Simulation summary

## non-crystalline InGaZnO4 formed by cooling at 3 kelvin per picosecond, O atom (neighbours Zn at 1.96 Å (which has 4 O), In at 2.04 Å (4 O), In at 2.13 Å (6 O), Zn at 2.15 Å (3 O); 2.62 Å from the defect) at an O vacancy (charge 0; the missing O was bonded to 1 In, 1 Ga and 2 Zn; nearest metals Zn at 1.7 Å, Ga at 1.8 Å, Zn at 2.3 Å, In at 2.4 Å and Zn at 2.9 Å)
r2SCAN with a full core hole results
remark: such values missed their lab check; a learned potential made the glass
oxygen K-edge absorption threshold shift ΔE relative to the same atom in the absence of the defect: -0.44 eV
shift in the center of gravity of the O K-edge absorption relative to the same atom without the defect: -0.12 eV